Formula  Symmetry  Functional  Remark  Magnetic moment [μB per atom]
Cs4Pb3Sn  P-43n  r2SCANh  -  0.00
LuSe  P-6m2  DFT (PBEsol)  the magnetic order is undecided  0.33
Ti$_3$Ru$_3$As$_2$P  P-62m  r2SCAN+rVV10  -  0.00
W$_2$RhPt$_3$  C2  r2SCAN meta-GGA  -  0.00